According to WC, a BiInMg(110) slab (F4̄3m) (12.4 Å thick) has a calculated VBM–CBM gap of 0.00 eV.
According to MACE-MPA-0 (machine-learned potential), Mo₄WTi₅Ta₂ (I4/mmm) has a V/N of 16.5 Å³/atom.
At the DFT-r2SCAN level, Sc₃La₃As₂S (Cm) (remark: doubtful: the cells may differ in a second way, such as a distortion that only some of them made, so their differences needn't come from the stated change) shows a cell parameter a of 11.59 angstrom and a unit-cell parameter c of 10.08 angstrom.
According to DFT (LDA), the (100) surface of Sc2MoSi2 (P4/mbm) (13.3 Å film) (remark: doubtful: it includes the strain energy of another functional's geometry) has a surface energy σ of 2.52 J/m^2.